compound	symmetry	system	theory	remark	result
In₄Al₂P₅Sb	P1	S replacing P (S_{P}) (site 5 of 5), on 1 of 10 sublattice sites	r²SCAN	-	calculated widest band gap in the vicinity of the Fermi level 0.783 eV; calculated E_LUMO − E_HOMO 0.000 eV
tantalum disulphide (TaS₂)	R3̄m	Bi replacing S (Bi_{S}) (site 1 of 2), on 1 of 16 sublattice sites	mBEEF	doubtful: it includes the strain energy of another functional's geometry	substitutional energy 2.22 eV
YSc₄Pd₅(101) surface	P4/mmm	13.0 Å thin film	SOGGA	-	vacuum work function 3.62 eV
MgSc₂Ge₂	P4/mbm	-	GGA-PBEsol	-	calculated Eg 0.00 eV